DFT results

When PtAl4Ga (P4/mmm) is calculated with PBEsol, the E_form is -0.48 eV per atom.

When monoclinic Co2VTa (P21/m, No. 11) is calculated with r²SCAN, the E_form is -0.07 eV per atom.

When tetragonal Fe2Ba2OSe2F2 (I4/mmm, No. 139) is calculated with PBEsol, the E_form is -1.99 eV per atom.

When rhombohedral ZnNiLa2O6 (R-3, No. 148) is calculated with rSCAN (remark: doubtful: it includes the strain energy of another functional's geometry), the E_form is -2.59 eV per atom.

When Zn2Cd2SSe2Te (Amm2) is calculated with PBEsol, the E_form is -0.54 eV per atom.

We ran r²SCAN+D3(BJ)-ATM on orthorhombic Zn6TiLu5 (Immm, No. 71) and found that its E_form is -0.34 eV per atom.

When hexagonal Zr2SbP (P63/mmc, No. 194) is calculated with HSE06 (remark: doubtful: it includes the strain energy of another functional's geometry), the E_form is -1.31 eV per atom.

When monoclinic IrHf2Si2 (C2/m, No. 12) is calculated with MACE-MPA-0 (machine-learned potential), the E_form is -0.95 eV per atom.

We ran r²SCAN on triclinic W2Sc2BC2 (P1, No. 1) and found that its E_form is -0.44 eV per atom.

When tetragonal CoFe5Mn2 (P4mm, No. 99) is calculated with PBEsol, the E_form is 0.04 eV per atom.

We ran WC on Sc4Co2Cu (R-3m) and found that its E_form is -0.25 eV per atom.

When tetragonal Cu4EuP3 (P4/mmm, No. 123) is calculated with SevenNet-0 (machine-learned potential), the E_form is -0.47 eV per atom.

We ran HSE06 on monoclinic WPbBa2O6 (C2/m, No. 12) and found that its E_form is -2.37 eV per atom.

We ran PET-OMat-S (machine-learned potential) on tetragonal In2AsB2P5 (I-4m2, No. 119) (remark: doubtful: it relaxed to a cell whose proportions differ from the given one's by over 8%) and found that its E_form is 0.14 eV per atom.

We ran r²SCAN on BaCu2O4 (I41/a) and found that its E_form is -1.42 eV per atom.

We ran PBEsol on tetragonal Li3SbSe4 (I4/mmm, No. 139) and found that its E_form is -0.67 eV per atom.